First-principles data

scalar-relativistic MP2 predicts that a pair of neutral Li and Be atoms in vacuum (energies in the center-of-mass system, classical scattering by the repulsive branch of the lowest state identified) (remark: not checked against measurements) has a momentum-transfer cross section at 100 eV of 0.689 Å², a momentum-transfer cross section at 300 eV of 0.269 Å² and a momentum-transfer cross section at 1000 eV of 0.0692 Å².